## MoN (P63/mmc), -0.5% uniaxial strain along [0001]
hybrid DFT (HSE06) results
lowest optical phonon at the zone centre (negative if imaginary): 124.0 cm⁻¹

## Cu4Sn2S2TeSe3 (P1)
MACE-MPA-0 (machine-learned potential) results
shear modulus (Hill average): 17.36 GPa
Young's modulus (Hill average): 46.69 GPa
highest zone-centre vibration of the computed cell: 269.3 cm⁻¹
energy of mixing from Cu2SnSSe2 and Cu2SnSTe2 in the Cmc21 structure: 4.320 meV/atom
Poisson's ratio (Hill average): 0.345
longitudinal speed of sound in a polycrystal: 3.686 km/s

## CaPtAl (P$\bar{6}$2m, No. 189)
DFT-PBEsol results
formation energy: -0.89 eV/atom

## Ni$_{2}$Ga$_{2}$Al (P$\bar{3}$m1, No. 164), biaxially strained by +1% in the (0001) plane
HSE12 results
remark: without LO-TO splitting
highest zone-center phonon: 339 cm-1

## CaSbO$_{2}$Cl (P2$_{1}$/m, No. 11)
PBEsol+D3(BJ) results
hole mass (harmonic mean over directions): 1.064 m_e

## CuAu-type NbIr
vdW-DF3-opt1 results
density of states within about 0.2 eV of the Fermi level: 0.802 states/eV per atom
mean Fermi velocity: 6.309 10⁵ m/s

## BaCu$_{2}$GeS$_{4}$ (P3$_{1}$21, No. 152), biaxially strained by -0.8% in the (0001) plane
DFT (r2SCAN) results
energy relative to the unstrained cell: 0.990 meV/atom
mean in-plane stress, positive in tension: -0.940 GPa

## Sc$_{3}$FeO (Pm$\bar{3}$m, No. 221), -1.5% biaxial (111) strain at constant perpendicular cell length
DFT-PBEsol results
magnetic moment: 0.23 μB/atom